Calculated properties

Calculations on YRhC(103) surface (P4<sub>2</sub>/mmc) with r²SCAN yield a surface formation energy of 1.81 J m-2.
Calculations on In<sub>3</sub>GaS<sub>4</sub>(11-20) surface (R3m) with r2SCAN+rVV10 yield a surface formation energy of 1.00 J m-2.
Calculations on MgPdAs(331) surface (F-43m) with PBEsol yield a surface formation energy of 0.99 J m-2.
Calculations on MnNi<sub>2</sub>Ge<sub>3</sub>(101) surface (Pnma) with r²SCAN yield a surface formation energy of 1.28 J m-2.
Calculations on the (100) surface of Na2MgMnF6 (Pna21) with r2SCAN+U yield a surface formation energy of 0.70 J m-2.
Calculations on Ca<sub>3</sub>LaHfTaO<sub>9</sub>(10-3) surface (P2<sub>1</sub>/c) with r²SCAN yield a surface formation energy of 1.23 J m-2.
Calculations on Cs<sub>2</sub>HfGe<sub>2</sub>O<sub>6</sub>(01-18) surface (R-3m) with r2SCAN+rVV10 yield a surface formation energy of 0.94 J m-2.
With r2SCAN+U, we obtain for LiAgCo<sub>2</sub>O<sub>4</sub>(10-11) surface (P6<sub>3</sub>/mmc) (spin polarisation off) (remark: may be polar) a surface formation energy of 1.66 J m-2.
With r2SCAN+rVV10, we obtain for NaLiSn<sub>2</sub>Br<sub>3</sub>Cl<sub>3</sub>(01-12) surface (R3) (same facet, different termination) a surface formation energy of 0.27 J m-2.
Calculations on WRe(101) surface (P4/nmm) with PBEsol yield a surface formation energy of 3.71 J m-2.
With r²SCAN, we obtain for Tl<sub>2</sub>AgInSb<sub>2</sub>Te<sub>2</sub>Se<sub>4</sub>(01-13) surface (P-3m1) a surface formation energy of 0.23 J m-2.
With r2SCAN+rVV10, we obtain for Bi<sub>2</sub>PTeI(11-20) surface (R3m) a surface formation energy of 0.47 J m-2.
Calculations on GeF<sub>2</sub>(112) surface (P2<sub>1</sub>2<sub>1</sub>2<sub>1</sub>) with r2SCAN+D4 yield a surface formation energy of 0.25 J m-2.
Calculations on the (01-1) surface of (C2H6)(CH4)(HCl)2(PBrF2) (P-1) with r2SCAN+rVV10 (remark: perhaps lowered by a distortion) yield a surface formation energy of 0.08 J m-2.
With r²SCAN, we obtain for Sc<sub>2</sub>Pt<sub>2</sub>GeTe(001) surface (I-42d) a surface formation energy of 1.35 J m-2.
Calculations on BiAsO<sub>3</sub>(100) surface (P-1) with r2SCAN+D4 yield a surface formation energy of 0.38 J m-2.